decomposition of chemisorbed or physisorbed Al(C2H5)F2 to surface-bound Al(C2H5)F and F on Al/Ir-terminated IrAl(110) by harmonic transition-state theory on RPBE//rev-vdW-DF2 -> lg(k_fwd/s⁻¹) at 200 °C 6.3, lg(k_fwd/s⁻¹) at 300 °C 7.5, lg(k_fwd/s⁻¹) at 400 °C 8.4, log10 of the backward rate constant in site⁻¹ s⁻¹ at 300 °C and unit coverages 11.9, log10 of the reaction probability per gas-surface collision at 300 °C -0.3
tetragonal BaTiO3, Mo interstitial (Mo_{i}) by DD-RSH-CAM (remark: the perfect host is probably unstable at 0 K; a lower state may be missing; this method missed its lab check on levels) -> zero-phonon line for hole capture in charge state +4 2.23 eV, Franck-Condon shift dFC for capture of a hole by a center of charge +4 1.40 eV, mean energy of the phonons coupled to hole capture by a centre of charge +4 73 meV, classical barrier height Eb for nonradiative h⁺ capture at q = +4 0.12 eV, PL band maximum ħω_max for radiative capture of a VBM hole in charge state +4 0.83 eV, PL FWHM (300 K, hole capture, initial charge +4) 0.80 eV
tetragonal ZrNi2Si2 [I4/mmm] by RPBE + Boltzmann transport (remark: the same calculation in r2SCAN missed its lab check) -> phonon-limited electrical resistivity along a at 295 K 17.1 μΩ·cm, c-axis phonon-limited resistivity at 295 K 9.35 μΩ·cm, direction-averaged phonon-limited resistivity at 295 K 13.4 μΩ·cm
one Cu atom on a substrate-free GaSe single layer with an isolated Se vacancy in the uppermost Se plane, at its energetically most favourable site by r2SCAN+rVV10 -> height above the mid-plane of the sheet 0.25 Å, net atomic charge of Cu from Bader analysis -0.16 e, atomic moment of copper by Hirshfeld analysis 0.11 Bohr magnetons, net magnetic moment (spin) 1 Bohr magnetons, nearest-neighbor Cu–Ga distance 2.32 Å, nearest-neighbor Cu–Se distance 2.58 Å
La/Ta co-doped orthorhombic Pbcn HfO2 with 6.25% La and 6.25% Ta on the cation sites, fully relaxed, single Hf28La2Ta2O64 SQS by r2SCAN+rVV10 (remark: not checked against measurements) -> smallest pseudocubic lattice constant 4.961 Å, intermediate pseudo-cubic cell parameter 5.201 Å, longest pseudocubic lattice parameter 5.677 Å
aqueous cleavage of the Sn-O bond of Sn(CH3)(OH)2-OSn(OH)2CH3 (a cluster model of a tin-oxo resist) by oxalic acid, microsolvated by 3 extra waters, 1 mol/L etchant, metal binds the entering ligand first by r2SCAN-D4/SMD//B3LYP-D4 (remark: this method missed its lab check; no saddle was found, so a constrained structure stands in for it; includes the metal's uptake of water; the metal may hold too few waters; forms with a further bridge, which can be much lower, were left out) -> ΔG_TS1 relative to the sum of the isolated reactants (Sn–O bond making, T = 25 °C) -12.5 kJ/mol
formation of MoON* and H2O* from MoO(OH)N* and H* on the (001) facet of β-Mo2N terminated by both molybdenum and nitrogen by r2SCAN+rVV10//rev-vdW-DF2 (remark: this method puts whole depositions too far uphill) -> energy of reaction with all species adsorbed separately 1.40 eV
SF6 adsorbed on the bare (111) facet of Ir, coverage 0.98 per nm², reacted: split into SF3 (on Ir) and 3 × F (on Ir), 3 S-F bonds opened by vdW-DF2 (remark: the same calculation in r2SCAN+rVV10 missed its lab check; other products may be lower) -> reactive adsorption energy relative to the gas-phase molecule (negative = exothermic) -2.38 eV
bare copper(111), reaction HBpin → C6H12BO2* + H* (by C-H scission; HBpin = pinacolborane), 0.88 nm² surface unit cell by RPBE//r2SCAN+rVV10 (remark: r2SCAN+rVV10 missed its lab check on barriers) -> transition-state energy relative to the adsorbed state 1.74 eV, ΔE‡ relative to the separated reactants 2.36 eV
an isolated pair of neutral Sc and Mo atoms, lowest electronic state found, relative to the separate atoms by scalar-relativistic PBE0 (remark: not checked against measurements) -> interaction energy at a separation of 0.6 Å 874.8 eV, interaction energy at a separation of 0.7 Å 520.7 eV, interaction energy at a separation of 0.8 Å 305.1 eV, interaction energy at a separation of 0.9 Å 181.2 eV, interaction energy at a separation of 1 Å 111.1 eV, interaction energy at a separation of 1.1 Å 68.70 eV
Fe–Sn pair (neutral atoms, isolated), lowest-energy electronic state found by scalar-relativistic r2SCAN -> HOMO energy at 0.7 Å -4.19 eV, HOMO energy at 0.8 Å -5.08 eV, HOMO energy at 0.9 Å -5.58 eV, HOMO energy at 1 Å -5.11 eV, HOMO energy at 1.1 Å -4.88 eV, HOMO energy at 1.2 Å -4.29 eV
freestanding (011)-oriented monoclinic ZrO2 (P21/c) thin film with a thickness of 7 cation layers, uncovered surfaces by one-shot HSE06 on r2SCAN+rVV10 orbitals and geometries (remark: not checked against measurements) -> surface energy per unit area (mean of both faces) 1.6 J m⁻², energy with respect to the bulk monoclinic (P21/c) phase 549.6 meV per cation
elementary step CH3N(C)CH2CNCH3* + * → CH3N(C)CH2CNCH2* + H* on Co(0001) by harmonic transition-state theory on RPBE//rev-vdW-DF2 -> lg(k_fwd/s⁻¹) at 200 °C 0.1, lg(k_fwd/s⁻¹) at 300 °C 2.3, lg(k_fwd/s⁻¹) at 400 °C 3.9, log10 of the backward rate constant in site⁻¹ s⁻¹ at 300 °C and unit coverages 7.9
InSb [F-43m], P on Sb's site at the intrinsic stacking fault on (111), charge 0 by r2SCAN (VASP) (remark: not checked against measurements; no larger than its uncertainty) -> change in the fault energy per 1% of sites (of the Sb sites, estimated for a dilute random solution) 0.0 mJ/m²
HNMe2 adsorbed on bare TiN(111), ending in Ti, non-dissociative adsorption, θ = 1.08 nm⁻² by r2SCAN+rVV10 (remark: the slab's magnetism is unchecked; the slab's magnetism is probably much exaggerated; at best metastable, as a reacted form is lower in r2SCAN+rVV10) -> shortest N-Ti bond length between adsorbate and surface 2.30 Å, largest change in C-N bond length on adsorption 0.023 Å, largest change in N-H bond length on adsorption 0.010 Å
InGaZnO4 in the amorphous state, Ga atom (neighbours O at 1.81, 1.83, 1.89 and 1.89 Å; nearest metal In at 2.98 Å; 2.45 Å from the defect) at an O vacancy (charge +2; the missing O was bonded to 2 In and 1 Zn; nearest metals In at 2.2 Å, Ga at 2.4 Å, Zn at 2.7 Å, Ga at 3.0 Å and In at 3.0 Å) by LAK on r2SCAN geometries (remark: such values missed their lab check; a learned potential made the glass) -> ⁷¹Ga quadrupole coupling constant (C_Q) -22.9 MHz, quadrupolar asymmetry 0.39
hexagonal AlN [P63mc], N PKA, wurtzite-type, 192-atom supercell at 0 K, one trajectory with recoil energy 39.1 eV, recoil atom 4-fold coordinated by Al, moving toward one bonding partner ~3° off their bond axis, 3° from head-on with a bonding partner, polar angle 71° from c, Al atom 1.9 Å along the launch line and 0.1 Å off it by r2SCAN (remark: not checked against measurements) -> trajectory's peak potential energy above that of the defect-free crystal 28.75 eV
wurtzite GaN, P substituting for Ga (P_{Ga}), charge state +2, free-carrier scattering neglected, defect concentration 1 × 10²⁰ cm⁻³, directionally averaged by r2SCAN + T-matrix and Boltzmann transport (remark: this method missed its lab check on dopants that give free carriers; the defect's scattering is probably a little low) -> relative reduction in κph (300 K) 39 %, thermal resistivity increment ΔW (300 K) 2.6 m K/kW
CH3 on fluorinated monoclinic HfO2(-111) with 18.3 F/nm², non-dissociative adsorption, θ = 0.76 nm⁻² by r2SCAN+rVV10 (remark: not checked against measurements; the surface is metastable, as it has a lower form) -> electronic adsorption energy ΔE_ads, exothermic negative -0.32 eV
subsurface interstitial N under the Ru(0001) surface, the most weakly bound atom of an adsorbed layer of 10.5 N atoms/nm² (6 per cell), with the others left on the surface, most stable site 2.15 to 4.3 Å deep by BEEF-vdW on rescaled rev-vdW-DF2 geometries (remark: the same calculation in rev-vdW-DF2 missed its lab check on pure metals; reference state: metastable, as a structure with two adatoms bonded lies lower) -> relative energy vs. surface N 1.03 eV
amorphous SiO2 film surface with an areal OH density of 4.1/nm², reaction O-H* + HfCp2Cl2 → O-Hf(C5H5)2Cl* + HCl (HfCp2Cl2 = dichlorobis(cyclopentadienyl)hafnium) at a full inhibitor layer of bis(dimethylamino)dimethylsilane (bound by SiMe2(NMe2)2 + H* → SiC4H12N* + C2H7N; 2.1 per nm²), supercell area 1.45 nm², p_gas = 10 Pa by transition-state theory on optB88-vdW//r2SCAN+rVV10 (remark: not checked against measurements; an unconfirmed saddle; one patch of a glass that a learned potential made; the slab has a lower form; with estimated vibrations) -> log10 of the net rate per site in s⁻¹ at 150 °C, ignoring competing reactions -11.2, log10 of the net rate per site in s⁻¹ at 250 °C, ignoring competing reactions -9.7, log10 of the net rate per site in s⁻¹ at 350 °C, ignoring competing reactions -8.6
reaction HfFCl3(g) + e⁻ → HfCl3⁺(g) + F⁻(g) + e⁻ by CCSD(T)//ωB97X-D3(BJ) (remark: not checked against measurements) -> thermodynamic threshold energy at 0 K 11.32 eV
the aqueous cleavage of the Si-O bond of Si(OH)3-OSiH3 (a cluster model of SiO2) by acid hydrolysis with H3O⁺, 3 further explicit waters, etchant at 1 mol/L, associative path by LC-ωPBE-D3(BJ)/SMD//B3LYP-D4 (remark: this method missed its lab check; the change with temperature is unreliable; probably too high, as the hydronium must stay beside the bond) -> per-bond log10 TST rate (rate in s⁻¹) for 1 M etchant at T = 80 °C -1.7, per-bond log10 TST rate (rate in s⁻¹) for 1 M etchant at T = 160 °C -0.9
Ga-substituted wurtzite Al0.75Sc0.25N (8.33% cation-site substitution), (0001) thin film, in-plane biaxial strain -1%, one Al32Sc12Ga4N48 quasirandom supercell, homogeneous ferroelectric switching along the path through the planar h-BN-like configuration by PBEsol (remark: not checked against measurements) -> energy barrier to polarisation reversal, ΔEb 339.5 meV per formula unit, end-point energy difference of the switching path (final minus initial) at fixed dopant arrangement 4.6 meV per formula unit
Hf_Zr at the 180° domain wall on (010) in polar orthorhombic Hf0.5Zr0.5O2 (space group Pca2_1), wall preserving the tetragonal pattern and polar-layer registry, alternating cation layers stacked along c, defect of charge 0 at (0.5, 0, 0.5) in the nonpolar parent cell, one per 53 Å² of wall by r2SCAN+rVV10 (remark: not checked against measurements) -> defect-to-DW binding energy (positive means attraction) 0.001 eV, absolute difference in defect energy between the two domains 0.000 eV
cyclo[CH2CH2CH2CH2CH] adsorbed on Si-terminated tetragonal MoSi2(112) by rev-vdW-DF2 -> net atoms-in-molecules (AIM) charge of the adsorbate -0.62 e, work function change upon adsorption at one adsorbate per 1.24 nm² -0.25 eV, highest harmonic vibrational frequency of the adsorbate 2993 cm^-1
the bcc W(110) / 3.5 B atoms per nm² / bcc W(110) junction, listed from the bottom up, close-packed rows parallel by r2SCAN (remark: an idealized interface) -> mean net Bader charge on interlayer B -0.78 e, nearest-neighbor B-W distance (shortest) 2.21 Å
freestanding (10-10)-oriented film of wurtzite ZnO (P63mc, 4 cation layers thick), uncovered surfaces by r2SCAN+rVV10 (remark: the same calculation in HSE06 missed its lab check; the k-mesh can miss a band edge) -> ionisation energy from the bulk band edge (mean of both faces) 6.31 eV
amorphous Ga2O3, O atom (bonded to 3 Ga; 2.91 Å from the defect) at an O vacancy holding one H (charge +1; as H on metal; the missing O was bonded to 3 Ga; nearest metals Ga at 1.7 Å, Ga at 2.0 Å, Ga at 2.0 Å, Ga at 2.9 Å and Ga at 3.1 Å) by HSE06 on r2SCAN geometries (remark: such values missed their lab check; a learned potential made the glass) -> ¹⁷O quadrupole coupling constant (C_Q) 5.67 MHz
neutral complex [NbO(NH3)(OH)3(H2O)] in water, S = 0 state in an octahedral environment by B3LYP-D4/C-PCM with 12 explicit outer waters -> mean Nb–N(ammine) distance 2.341 Å, mean distance from niobium to its oxo oxygen atoms 1.758 Å, average niobium–hydroxide bond distance 1.973 Å, mean Nb–O(H2O) bond length 2.399 Å, no. of H-bonds donated to outer H₂O 5, total number of HBs accepted from the outer solvating waters 4
(0001) face of beta-Si3N4 bearing 6.0 NH2 and 6.0 NH species per square nanometre, surface N atom (bonded to 3 Si, and to Hf of the adsorbate; 1.2 Å below the adsorbate-free surface's top heavy atom) beside the adsorbed product of the step N-H* + N-Hf(NEtMe)3* → (N)2Hf(NEtMe)2* + HNEtMe (earlier: Hf(NEtMe)4 binds at N-H and loses NEtMe as HNEtMe), areal coverage of 0.67 per square nanometer by HSE06 ΔSCF on r2SCAN+rVV10 geometries (remark: its lab check passed, but had no case like this; the product may have lower forms) -> N 1s BE (vs. E_vac of the adsorbate-free surface, one-point calibration to experiment) 400.77 eV, N 1s CLS relative to the substrate component 0.34 eV
Ga vacancy near the interface of Al2O3 on GaN(0001), 4.2 Å into the GaN from interface 2, the N face, (000-1), of GaN against Al2O3, at a site bonded to 4 N, Fermi level at the VBM of GaN, against α-Ga by HISS (remark: one site in one model; a broken-symmetry spin state; a hybrid's energy for a metal is a doubtful reference; not checked against measurements) -> formation energy, charge state +1 6.72 eV